1. (001)-oriented tetragonal Ba5Ge3 surface (space group P4/ncc, tetragonal): DFT (r2SCAN) (remark: perhaps lowered by a distortion) surface formation energy 0.54 J/m^2
2. (101)-oriented orthorhombic TaW2Co2NiB3 surface (space group Pnma, orthorhombic), no spin: DFT (r2SCAN) surface formation energy 3.80 J/m^2
3. (10-10)-oriented trigonal Al14As3P11 surface (space group P3, trigonal): r²SCAN+rVV10 surface formation energy 1.03 J/m^2
4. (311)-oriented half-Heusler MnAuSn surface: DFT (r2SCAN) surface formation energy 1.08 J/m^2